Calculated properties

compound, symmetry, case, method, remark, result
orthorhombic Ag₂SnS₂Te, "Cmc2₁, orthorhombic", uniaxial strain ∥ [100]: +0.5%, SCAN0, -, calculated electronic band gap 1.99 eV
triclinic BaSc₂Te₄O₁₂, "P1̄, triclinic", -, HSEsol, -, calculated electronic band gap 4.77 eV
trigonal VSn₂S₄Se₂, "P3̄m1, trigonal", -, rev-vdW-DF2, -, V/N 22.1 Å³ per atom
Heusler-type Mn₃Si, -, "(001) in-plane biaxial strain of +1%, no out-of-plane cell relaxation", DFT-PBEsol, doubtful, μ_orb of the most magnetic element 0.012 μB; strain energy 2.867 meV atom⁻¹; direction-averaged in-plane stress σ_ip (positive for tension) 4.702 GPa
triclinic Ga₃BPAs₂Sb, "P1, triclinic", -, DFT-HSE06, -, calculated minimum vertical band gap 1.133 eV; orientationally averaged effective hole mass (harmonic average) 0.169 m_e
Ag, Fm-3m, +1.5% biaxial strain in the (110) plane, MS-B86bl, -, mean density of states in a window of roughly ±0.2 eV centred on E_F 0.267 states/eV per atom; mean Fermi velocity ⟨v_F⟩ 14.22 10⁵ m/s; strain energy 3.460 meV atom⁻¹; direction-averaged in-plane stress σ_ip (positive for tension) 2.297 GPa
trigonal Pb₃Zn₅S₆Se₂, "P3m1, trigonal", -, DFT-PBEsol, -, calculated electronic band gap 0.00 eV
monoclinic SnCdSSe, "P2/m, monoclinic", -, PBE0, -, calculated electronic band gap 1.06 eV